DFT results

Fe-Ga compound Fe<sub>5</sub>Ga [Cmmm] / r2SCAN / bulk modulus: 152 GPa